Calculations on Ca-Si co-doped wurtzite AlN with 16.7% Ca and 16.7% Si on the cation sites ((0001)-oriented film at +2% biaxial strain, single Al32Ca8Si8N48 special quasirandom structure) with r2SCAN+rVV10 (remark: not checked against measurements) yield a static dielectric tensor component ε_11 = ε_22 at constant strain (3 ∥ c) of 9.71 and a static dielectric constant along c at fixed strain of 10.73.

With DFT-LDA, we obtain for wurtzite-type GaN with indium substituted on 16.7% of the cation sites ((0001)-oriented film at -1% biaxial strain, single Ga40In8N48 special quasirandom structure) (remark: not checked against measurements) a static dielectric tensor component ε_11 = ε_22 at constant strain (3 ∥ c) of 10.04 and a static dielectric constant along c at fixed strain of 11.25.

Calculations on Mg-Hf co-doped wurtzite AlN with 16.7% Mg and 16.7% Hf on the cation sites ((0001)-oriented film at +2% biaxial strain, single Al32Mg8Hf8N48 special quasirandom structure) with DFT (r2SCAN) (remark: not checked against measurements) yield a static dielectric tensor component ε_11 = ε_22 at constant strain (3 ∥ c) of 9.23 and a static dielectric constant along c at fixed strain of 13.32.

With hybrid DFT (HSE06), we obtain for Ca-Ta co-doped wurtzite GaN with 33.3% Ca and 16.7% Ta on the cation sites (fully relaxed, single Ga24Ca16Ta8N48 SQS) (remark: not checked against measurements) a static dielectric tensor component ε_11 = ε_22 at constant strain (3 ∥ c) of 11.97 and a static dielectric constant along c at fixed strain of 16.42.